[ωB97M-V//r²SCAN+rVV10] amorphous SiO2 surface bearing 4.1 OH groups per nm², inhibitor layer of pivalic acid (bound by tBuCOOH + OH* → C5H9O2* + H2O), 1.45 nm² supercell (remark: r2SCAN+rVV10 missed its lab check on layers' densities and losses; one patch of a glass that a learned potential made; the slab has a lower form): reaction energy per added molecule (from 0 to 0.7 per nm²) = -0.37 eV, reaction energy per added molecule (from 0.7 to 1.4 per nm²) = -0.26 eV, reaction energy per added molecule (from 1.4 to 2.1 per nm²) = 0.10 eV, reaction energy per added molecule (from 2.1 to 2.8 per nm²) = 0.03 eV, reaction energy per added molecule (from 2.8 to 3.4 per nm²) = 1.06 eV
[PBEsol (partly with r²SCAN force constants) + T-matrix and Boltzmann transport] zinc-blende Ge0.5Si0.5, Ta replacing Si, ordered structure, charge state +1, off-center Ta resembling an interstitial–vacancy pair, free-carrier scattering neglected, defect concentration 1 × 10²⁰ cm⁻³ (remark: the same calculation in r2SCAN missed its lab check on dopants that give free carriers; from a small supercell, whose images affect the defect strongly; the real, disordered material conducts heat much less well; the force constants are rough): lattice thermal conductivity at 300 K (with only the defect's mass change) = 41.4 W/(m K), lattice thermal conductivity at 300 K (with only the defect's force-constant change) = 29.9 W/(m K)
[ωB97M-V/SMD//B3LYP-D4] Si-N bond scission by aqueous HF in Si(NH2)(OH)2-NHSiH3 (a model cluster for Si3N4), 3 additional explicit water molecules, 1 M etchant, associative mechanism (remark: this method missed its lab check; probably overstates the barrier, as another protonated group would leave first; ωB97M-V's Si-N barriers are far below those from measured etch rates): gas-phase electronic part of the Gibbs energy barrier at 25 °C = 49.4 kJ/mol, continuum solvation part of the Gibbs energy barrier at 25 °C = 6.0 kJ/mol, zero-point part of the Gibbs energy barrier at 25 °C = -0.2 kJ/mol, thermal enthalpy part of the Gibbs energy barrier at 25 °C = -4.4 kJ/mol, entropic (-TΔS) part of the Gibbs energy barrier at 25 °C = 10.6 kJ/mol
[r2SCAN] the Σ11 (113)[1-10] symmetric tilt grain boundary in CsCl-type NiAl: radius of the largest interstitial hole, to the nearest nucleus = 2.04 Å
[LDA] RP-phase Sr3Ti2O7 with 4 Ca_Sr per 2 f.u., lowest arrangement found, stress-free, space group Cmc21, the ideal Ruddlesden-Popper cell's axes a ≤ b (remark: the same calculation in PBEsol on the r2SCAN+rVV10 structure missed its lab check): optical permittivity along a = 5.52, optical permittivity along b = 5.52, optical permittivity along c = 5.30
[LAK with a full core hole on r²SCAN geometries] amorphous In-Ga-Zn-O (In:Ga:Zn = 2:1:1), O atom (neighbours Ga at 1.86 Å (which has 5 O), Zn at 1.87 Å (4 O), In at 2.05 Å (5 O); 2.51 Å from the defect) at an O vacancy (charge +2; the missing O was bonded to 2 In and 2 Zn; nearest metals Zn at 2.2 Å, Zn at 2.4 Å, In at 2.5 Å, In at 2.7 Å and Ga at 2.9 Å), 1 eV broadening applied, energy calibrant: measured ZnO peak (remark: not checked against measurements; a learned potential made the glass; includes a lasting rearrangement of the glass): peak cross-section of the O K-edge absorption (1st of 5 peaks) = 0.81 Mb, peak cross-section of the O K-edge absorption (2nd of 5 peaks) = 0.86 Mb, peak cross-section of the O K-edge absorption (3rd of 5 peaks) = 0.55 Mb, peak cross-section of the O K-edge absorption (4th of 5 peaks) = 0.55 Mb, peak cross-section of the O K-edge absorption (5th of 5 peaks) = 0.52 Mb
[r2SCAN] amorphous In-Ga-Zn oxide (In:Ga:Zn = 3:1:2), O atom (bonded to 1 In, 1 Ga and 1 Zn; 3.12 Å from the defect) at interstitial H (charge -1; as a hydroxyl; nearest metals In at 2.6 Å, In at 2.6 Å, Ga at 2.7 Å, Zn at 2.8 Å and In at 3.1 Å) (remark: not checked against measurements; a learned potential made the glass; it may ionize in a larger cell; metals trap two of the electrons, and in HSE06 such forms are almost never as stable as charge +1; without the cell's charged background, about 0.2 eV higher per unit of positive charge; with the core hole its sign may differ): initial-state O 1s binding-energy shift (relative to its element's mean in the defect-free film) = -0.59 eV, initial-state O 1s binding-energy shift (relative to the same atom without the defect) = -0.43 eV
[r²SCAN on HSE06 geometries] β-Si3N4, pair made of C replacing Si and O replacing N, charge -2, spin 1/2, on the N site with 3 Si at a mean 1.74 Å, about C1 symmetry, nucleus: Si with 4 N at 1.74 to 1.76 Å, 2.92 Å from the atom with the most spin: net spin on the atom (in its Voronoi cell) = 0.019 electrons